DFT results

| Compound | Space group | Theory | Electronic permittivity |
|---|---|---|---|
| CsBr3 | Pnma | r2SCAN | 3.48 |